Ti3Nb2Pd [P4/mmm]
functional: DFT-PBEsol
remark: doubtful
electrical resistivity at 300 K: 75.7 μΩ cm

SrPdMnGe2 [F222]
functional: DFT-PBEsol
magnetic moment: 0.62 μB/atom

Nb3Rh [Pm-3n], -1% uniaxial strain along [110]
functional: DFT-HSE06
remark: without LO-TO splitting
maximum zone-center phonon frequency (no LO-TO splitting): 329 cm^-1

YAlF6 [Fm-3m], -1.5% biaxial strain in the (001) plane
functional: BLYP
cell volume per atom: 16.0 Å³ per atom

Ge4SSeTe2 [R3m], (0001)-plane biaxial strain: -1.5%, cell clamped out of plane
functional: EV93
calculated band gap Eg: 0.27 eV

LaAg2SnGe [I4mm]
functional: PET-OMat-S (machine-learned potential)
incompressibility: 71 GPa

WRu2Si [P4/mmm]
functional: rSCAN
DOS near EF (about ±0.2 eV): 0.511 states/eV per atom
Fermi velocity averaged over the Fermi surface: 5.693 10⁵ m/s

Sc6Zn2CO [Fm-3m]
functional: DFT-HSE06
G_VRH: 84.81 GPa
Young's modulus E in the Hill approximation: 199.6 GPa
frequency of the highest optical mode at Γ in the computed cell: 571.8 cm^-1
VRH Poisson's ratio: 0.177
polycrystalline longitudinal sound velocity: 7.259 km s⁻¹
isotropic aggregate VS: 4.549 km s⁻¹